First-principles data

Within an optimally tuned hybrid with spin-orbit coupling, monoclinic GaTe in C2/m is found to have a calculated band gap E$_{g}$ of 1.83 eV. In the lab, GaTe (C2/m) shows a band gap of 1.66 eV (layered, 300 K). Within HSE06+D3, Pb15MgO16 in Cm is found to have a heat of formation of -1.11 eV per atom. Fe$_{3}$Pb$_{2}$ in R$\bar{3}$m was studied in r2SCAN, where its lowest antisite pair formation energy equals 1.46 eV. Within HSE06, ordered Sc$_{0.25}$Al$_{0.75}$N in Cm is found to have a heat of formation of -1.49 eV per atom.